Simulation summary

* MgNiIn(111) slab [Fddd], spin polarization neglected: GGA-PBEsol electron work function 4.13 eV
* Ca2Rh3Si(20-25) slab [R-3m]: r²SCAN electron work function 3.19 eV
* Li2Mg2Cu [R-3m], (01-18) surface: LDA electron work function 3.47 eV
* AlB2-type BaGa2(11-22) slab: r²SCAN electron work function 2.96 eV
* PdTl(20-21) slab [P63/mmc]: r²SCAN electron work function 3.93 eV
* Ti4Co4Ge7 [I4/mmm], (310) surface, no spin: r²SCAN electron work function 4.42 eV
* L21 Ni2ZrGa(110) slab, spin polarization neglected: r²SCAN electron work function 3.86 eV
* Sc2InS [R-3m], (10-14) surface: r²SCAN electron work function 3.41 eV
* ScCoGe(101) slab [Pnma]: r²SCAN electron work function 3.47 eV
* IrIn6 [P4/mmm], (102) surface: r²SCAN electron work function 4.01 eV
* Sc3ZnO(111) slab [Pm-3m]: r²SCAN electron work function 4.14 eV
* Hf3Re [Immm], (001) surface: r²SCAN electron work function 2.77 eV
* LiMgPdSn(110) slab [F-43m]: r²SCAN electron work function 3.52 eV
* Sc3Bi2P(10-12) slab [P-3m1]: r²SCAN electron work function 4.19 eV
* Pd8Au2Te(20-1) slab [C2/m]: r²SCAN electron work function 4.98 eV
* Sc2ZrO(110) slab [Cmmm]: r2SCAN+rVV10 electron work function 3.61 eV
* C40 NbSi2(11-22) slab [P6422]: r²SCAN electron work function 4.49 eV [measured: NbSi2 (P6222): work function = 4.34 eV]
* Co5Ir3(221) slab [C2/c]: r²SCAN electron work function 4.98 eV
* Y2Ir6B(111) slab [Fm-3m]: r²SCAN electron work function 4.53 eV
* TaRhGe(101) slab [Pnma]: r²SCAN electron work function 4.36 eV
* NbRe(010) slab [Cmmm]: r²SCAN electron work function 4.64 eV
* V2CAs MAX phase(10-12) slab: r²SCAN electron work function 3.74 eV
* Ta3S4(0001) slab [P-3m1]: r²SCAN electron work function 5.27 eV
* Ba3Au4Sb4(121) slab [Immm]: r2SCAN+rVV10 electron work function 3.51 eV
* Ta2Al3 [C2/m], (111) surface: r²SCAN electron work function 4.56 eV
* Lu4AlN3(10-12) slab [P63/mmc]: r2SCAN+rVV10 electron work function 3.08 eV
* Zr2S3(013) slab [Fddd]: r²SCAN electron work function 3.97 eV
* PrNiSi2 [Cmcm], (101) surface, no spin: r²SCAN electron work function 4.02 eV
* Y3GaN2(10-10) slab [P63/mmc]: LDA electron work function 2.88 eV
* Sc2GeTe(10-14) slab [R-3m]: r²SCAN electron work function 4.20 eV
* Ce3Cu4Ge4(011) slab [Immm]: r²SCAN electron work function 3.28 eV
* Pd5PbSe2(001) slab [I4/mmm]: r2SCAN+rVV10 electron work function 4.97 eV